DFT results

Crystal, System, Functional, Remark, Nearest-neighbor Mn-Cu distance (shortest) [Å], Mn solute Bader net charge [e], Change in grain boundary normal expansion with respect to the clean boundary [Å], Mn solute magnetic moment [μB]
Mn solute at the fcc Cu Σ3 (111)[1-10] STGB (coherent twin), "on Cu sites, solute coverage 6.02 atoms/nm²", r2SCAN, the solute's site lies off the boundary plane, 2.53, 0.68, 0.09, 3.77